formula; symmetry; system; functional; computed electronic band gap [eV]
trigonal ordered Sn0.125Si0.875C; P3m1; -; HSE06@PBE; 1.76
tetragonal WTiO5; I4mm; at a pressure of 3 GPa; HSE06; 2.06